DFT results

formula	space group	case	theory	remark	result
Sn3GeS6Se2	P3m1	-	rVV10	-	bulk modulus 36 GPa
Sc3InS	Pm-3m	-	r2SCAN	-	formation energy -1.1 eV/atom
Sr2Pt2Cd	Immm	-	HSE06	-	calculated band gap 0.0 eV
HgZn<sub>7</sub>S<sub>6</sub>Te<sub>2</sub>	P3m1	-	PBEsol	without LO-TO splitting	highest zone-center phonon frequency 333 cm-1
Ga<sub>4</sub>GeSb<sub>2</sub>Se	I-42m	-	PBEsol	without LO-TO splitting	highest zone-center phonon frequency 258 cm-1
PtIrCu<sub>2</sub>	Fm-3m	-	r2SCAN	-	volume 13 Å³/atom
Cu<sub>2</sub>TlAlS<sub>4</sub>	I-42m	-	PBEsol	doubtful	lattice thermal conductivity along the c axis at 300 K 5.230 W/(m K)
In2PSb	R3m	-	r2SCAN	-	volume 30 Å³/atom
Ta<sub>2</sub>Ag	I4/mmm	-	BEEF-vdW	without LO-TO splitting	highest zone-center phonon frequency 172 cm-1
HfSnS2Se2	P-3m1	-	GW (G0W0@PBE)	-	calculated band gap 0.8 eV
TaNbMoNi	F-43m	on the lattice of TaNbMoRh	WC	-	net magnetic moment 0.0 μB/atom
TlSe<sub>3</sub>Cl	R3m	-	LDA	-	volume 28 Å³/atom
K<sub>2</sub>PbGeBr<sub>6</sub>	R3	at 1.5 GPa	PET-MAD-S 1.6 (machine-learned potential)	without LO-TO splitting	highest zone-center phonon frequency 170 cm-1
LiCuTe	F-43m	-	PBEsol	-	hole mass (harmonic mean over directions) 0.238 m_e; shear modulus (Hill average) 23.42 GPa; Young's modulus (Hill average) 61.41 GPa; elastic constant C11 75.50 GPa; elastic constant C12 43.53 GPa
HgZnSe<sub>2</sub>	Cm	at 4 GPa	PET-MAD-S 1.6 (machine-learned potential)	-	volume 24 Å³/atom
SrCaZnGa	F-43m	-	HSE06	-	bulk modulus 32 GPa